Computed values

r²SCAN with half a core hole run on a-In–Ga–Zn–O with cation ratio In:Ga:Zn = 1:1:2, O atom (of a hydroxyl; neighbours Zn at 2.03 Å (which has 4 O), Zn at 2.11 Å (5 O), In at 2.18 Å (6 O); H at 0.983 Å; 0.98 Å from the defect) at interstitial H (charge +1; as a hydroxyl; nearest metals In at 2.5 Å, Zn at 2.5 Å, Zn at 2.5 Å, Ga at 2.9 Å and In at 3.2 Å), convolved with a 1 eV broadening function, energies calibrated on the observed peak of ZnO (remark: not checked against measurements; a learned potential made the glass) finished: O K-edge absorption cross section at the 1st of 2 peaks = 1.00 Mb, peak absorption cross section at the oxygen K edge (2nd peak out of 2) = 1.30 Mb
DFT (PBEsol) run on α-In2Se3-type monolayer of Ga2Se2Te (Se-Ga-Te-Ga-Se from the bottom), in a form with sixfold metals and the middle anion centred (AbCaB), on its own relaxed lattice (remark: not checked against measurements; rough, as the gap is nearly or fully closed; the gap closes away from the polar form, so it's sensitive to the k-mesh; the polar form is unstable) finished: ΔE_tot w.r.t. the polar polymorph = -2.55 meV per 5-atom cell
LAK ΔSCF on r²SCAN geometries run on InGaZnO4 (amorphous, quench rate = 3 K/ps), hydroxyl's O at an O vacancy holding two H (charge +2) (remark: a learned potential made the glass; without the cell's charged background, about 0.2 eV higher per unit of positive charge; some sites include a lasting rearrangement of the glass) finished: mean O 1s binding energy of 8 sites minus that of all O atoms in the defect-free film = 1.53 eV, O 1s core-level shift (CLS) from the mean O 1s BE of the defect-free film, minimum across 8 sites = 0.73 eV, O 1s core-level binding energy shift relative to the O average in the defect-free film (maximum over 8 sites) = 2.11 eV
r²SCAN molecular dynamics run on hydroxylated monoclinic HfO2(001), with 7.6 bridging OH per nm², then modified (OH replaced by F: 5.7 per nm²), recoil ejection of Hf from the surface, 0 K, 1.06 nm² cell, one trajectory: Hf kicked outward along the normal with 21.52 eV, 4 Hf-O and 2 Hf-F bonds to the surface, 1.16 Å below the topmost atom (remark: may be off, as the trajectory didn't conserve energy well) finished: ejection angle from the surface normal as the HfF2O clears the surface = 16 degrees, translational kinetic energy of HfF2O parallel to the surface at the moment of escape = 0.31 eV, ro-vibrational KE of HfF2O upon detachment from the surface = 2.55 eV, slab kinetic energy as HfF2O clears the surface = 2.52 eV, maximum atomic displacement in the slab as the HfF2O clears the surface = 3.97 Å
PBEsol ΔSCF on r²SCAN+rVV10 geometries run on clean AlN(10-10) surface, surface N atom (bonded to 3 Al, and to Pt of the adsorbate; 0.1 Å above the adsorbate-free surface's top heavy atom; one of 2 alike) beside adsorbed Pt(MeCp)Me3 (with a ligand detached from its metal), θ = 1.08 nm⁻² (remark: its lab check passed, but had no case like this; partly dissociated, with a bond stretched by over 18%) finished: XPS chemical shift of N 1s from the substrate component = -0.22 eV
DD-r²SCAN run on quartz (SiO2) [#154], Hf–F defect pair (Hf_{Si}–F_{i}), spin state with total moment 1 μB for defect charge 0 and 0 μB for defect charge -1, metastable form of the defect at charge -1 finished: configuration coordinate displacement ΔQ for the 0/-1 transition = 3.57 amu^½ Å, largest atomic displacement between the 0 and -1 charge states = 0.25 Å
rev-vdW-DF2 run on reaction Ru(C2H5)Cp(CO)2* → RuCp(CO)2* + C2H5* on Ru(10-15) precovered with 11.8 H per nm², 1.69 nm² surface supercell (remark: this method missed its lab check on clean surfaces' barriers) finished: transition-state energy relative to the adsorbed reactant = 0.46 eV, ETS relative to the gas-phase reactant = -1.59 eV
DD-RSH-CAM run on HfZrO4 [P21], K on Zr's site, an ordered alloy (remark: a charge may not be stable) finished: spectral width of the emission at T = 300 K (e⁻ capture, initial q = -2) = 0.84 eV